DFT results

According to PBEsol, CoAu<sub>5</sub>In<sub>4</sub>(010) [No. 8] (6.6 Å film) (remark: doubtful) has a mean nearest-neighbour distance of 2.673 Å, a film thickness measured between the outermost atomic centers of 5.096 Å and a shortest interatomic distance of 2.542 Å.
At the r2SCAN level, La<sub>3</sub>Au<sub>2</sub>As<sub>4</sub>(010) [No. 12] (8.4 Å film) shows a mean nearest-neighbour distance of 2.680 Å, a film thickness measured between the outermost atomic centers of 6.861 Å and a shortest interatomic distance of 2.512 Å.
At the HSE06 level, the (11-20) surface of BaTiF<sub>6</sub> (barium hexafluorotitanate) [No. 166] (3.7 Å film) shows a mean nearest-neighbour distance of 1.963 Å, a film thickness measured between the outermost atomic centers of 2.541 Å and a shortest interatomic distance of 1.861 Å.
At the r2SCAN level, the (311) surface of L12 FePd3 [Pm-3m] (5.8 Å film) shows a mean nearest-neighbour distance of 2.550 Å, a film thickness measured between the outermost atomic centers of 4.611 Å and a shortest interatomic distance of 2.449 Å.
At the PBEsol level, D022 vanadium trialuminide(100) (5.6 Å film) shows a mean nearest-neighbour distance of 2.641 Å, a film thickness measured between the outermost atomic centers of 3.886 Å and a shortest interatomic distance of 2.564 Å.
At the PBEsol level, the (001) surface of GdTiO3 [Pnma] (10.7 Å film) shows a mean nearest-neighbour distance of 2.007 Å, a film thickness measured between the outermost atomic centers of 9.701 Å and a shortest interatomic distance of 1.810 Å.
According to HSE06, Sr<sub>2</sub>NbN<sub>3</sub>(001) [No. 15] (12.5 Å film) has a mean nearest-neighbour distance of 2.116 Å, a film thickness measured between the outermost atomic centers of 11.26 Å and a shortest interatomic distance of 1.840 Å.
At the r2SCAN level, HfNi<sub>2</sub>B<sub>2</sub>(100) [No. 139] (5.1 Å film) shows a mean nearest-neighbour distance of 2.046 Å, a film thickness measured between the outermost atomic centers of 3.349 Å and a shortest interatomic distance of 1.769 Å.
According to r2SCAN, CuGePSe(11-20) [No. 160] (5.8 Å film) has a mean nearest-neighbour distance of 2.287 Å, a film thickness measured between the outermost atomic centers of 4.393 Å and a shortest interatomic distance of 2.225 Å.
According to PBEsol, the CePd₂In (101̄0) surface [P6₃/mmc, no. 194] (d_slab = 4.0 Å) has a mean nearest-neighbour distance of 2.670 Å, a film thickness measured between the outermost atomic centers of 2.326 Å and a shortest interatomic distance of 2.658 Å.
According to r2SCAN, BaPdSi<sub>3</sub>(100) [No. 107] (4.4 Å film) has a mean nearest-neighbour distance of 2.603 Å, a film thickness measured between the outermost atomic centers of 3.005 Å and a shortest interatomic distance of 2.384 Å.
According to r2SCAN, stannite-type CuZn<sub>2</sub>InS<sub>4</sub>(100) (5.4 Å film) has a mean nearest-neighbour distance of 2.277 Å, a film thickness measured between the outermost atomic centers of 5.032 Å and a shortest interatomic distance of 2.173 Å.